Computed values

clean m-ZrO<sub>2</sub>(-111), Si atom (bonded to 2 H and 2 N, and to O of the surface) of intact adsorbed SiH2(NHtBu)2, θ = 0.75 nm⁻² by PBEsol ΔSCF on r²SCAN+rVV10 geometries (remark: not checked against measurements) => core-level Si 2p3/2 binding-energy shift (relative to Si bonded to 2 H and 2 N in gaseous SiH2(NHtBu)2) 0.22 eV
CN<sub>4</sub>Si<sub>2</sub> (space group Aea2), Re replacing C by DD-RSH-CAM (remark: a charge may not be stable; the carriers may be the host's own; a further charge may be stable) => lowest stable charge -5 e
Si<sub>52</sub>N<sub>56</sub>H<sub>16</sub> model of Si-rich a-SiN:H with 13% hydrogen content, reaction Si-Si + NH3 → Si-NH2 + H-Si of one molecule with one Si-Si bond, at one 2.43 Å bond picked for a low transition state, with the attacked Si bonded to 3 N and 1 Si, and the leaving Si to 1 H, 2 N and 1 Si at angles of 106°, 110° and 117° to the bond, before the molecule comes by r²SCAN+rVV10 (remark: the glass is a bond-switching model) => Bader charge of the attacked Si 2.22 e, Bader charge of the leaving Si 2.26 e
TaB2 (space group P6/mmm), Mn migration by the vacancy mechanism, on Ta's site, paired with a vacancy of Ta by RPBE on r²SCAN geometries (remark: not checked against measurements; an upper bound; activation energies built on it missed their lab check) => migration barrier (within the (001) plane) 4.92 eV, upper bound on the migration barrier (in all three dimensions) 6.86 eV, top of the highest hop in which the guest moves (above the lowest guest-vacancy pair) 1.76 eV